* 4H-silicon carbide, point defect O_i, 4H polytype, charge -1, spin 1/2, about Cs symmetry, nucleus: C with 4 Si at 1.88 to 1.90 Å, 3.6 Å from the atom with the most spin: DD-PBE0 on HSE06 geometries (remark: this charge is never the stable one; probably depends on the cell's size) isotropic ¹³C hyperfine coupling constant 32.6 MHz, dipolar part of the ¹³C hyperfine interaction, (A∥ − A_iso)/2 0.31 MHz, atomic spin population (Voronoi partitioning) 0.007 electrons